DFT results

Within r2SCAN meta-GGA, ordered Ni3Sn0.75Si0.25 [P4/mmm] is found to have a plasma frequency of 1.78 eV, a rms Fermi velocity of 1.97 ×10⁵ m/s, a resistivity times mean free path of 37.0 ×10⁻¹⁶ Ω m², a lowest plasma frequency of 1.44 eV, a highest plasma frequency of 1.93 eV and a resistivity times mean free path along best axis of 30.2 ×10⁻¹⁶ Ω m².
Within r2SCAN+rVV10, LaY3Se4 [Pm-3m] is found to have a mean Bader charge (La) of 1.50 e, a mean Bader charge (Y) of 1.69 e and a mean Bader charge (Se) of -1.64 e.
Cr1 O5 Se1 [P-1] was studied in r2SCAN meta-GGA, where its hole mass (along c) equals 0.16 m_e and its hole mass (at 28° from [110]) equals 29 m_e.
ScZrZnGa [F-43m] was studied in r2SCAN meta-GGA, where its states at the Fermi level equals 0.33 per eV per atom.
Within r2SCAN meta-GGA, Au4GaSb [P-1] is found to have a permittivity at 633 nm (ε1) of -23 and a permittivity at 633 nm (ε2) of 23.
Within r2SCAN meta-GGA, Bi1 P3 Sc4 [P63/mmc] is found to have a unscreened plasma energy of free electrons of 2.92 eV, a least unscreened plasma energy over polarisations of 1.00 eV, a lowest plasmon of 17.00 eV, a sunlight absorbed by an opaque piece of 54 %, a daylight through a 10 nm film of 31 % and a width of hyperbolic range of 0.20 eV.
Al3 Pd1 Y2 [P63/mmc] was studied in r2SCAN meta-GGA, where its width of hyperbolic range equals 0.00 eV and its mean interband ε2 from 800 to 2500 nm equals 35.
As2 Cu3 Rb3 [R-3m] was studied in r2SCAN+rVV10, where its elastic constant (C11) equals 42.3 GPa, its elastic constant (C12) equals 14.8 GPa, its elastic constant (C13) equals 20.3 GPa, its elastic constant (C33) equals 50.8 GPa, its elastic constant (C44) equals 14.0 GPa and its elastic constant (C14) equals -8.9 GPa.
Within r2SCAN+rVV10, C4H6CdClN3O3S [P-1] is found to have an electrons per atom (filled shells, Cl 3p) of 5.7 and a band centre from the valence band top (filled shells, Cl 3p) of -0.89 eV.
Br2 Cl1 Cu2 Tl1 [Cmcm] was studied in r2SCAN+rVV10, where its electron mass (along a) equals 0.50 m_e, its electron mass (along c) equals 0.73 m_e and its electron mass (along b) equals 0.74 m_e.
Within r2SCAN meta-GGA, Cm2Rh3Cu [R-3m] is found to have an electrons per atom (filled shells, Cm 6d) of 2.2, a band centre from the Fermi level (filled shells, Cm 6d) of -2.75 eV, an electrons per atom (filled shells, Cm 5f) of 7.1, a band centre from the Fermi level (filled shells, Cm 5f) of -3.29 eV, an electrons per atom (filled shells, Rh 4d) of 8.3 and a band centre from the Fermi level (filled shells, Rh 4d) of -2.40 eV.
Within r2SCAN meta-GGA, Pd2PbBi [Cm] is found to have a field gradient Vzz (Bi) of -14.8 ×10²¹ V/m², a field gradient's asymmetry (Bi) of 0.56, a quadrupole coupling size (Bi) of 151 MHz and a highest NQR line (Bi) of 24.6 MHz.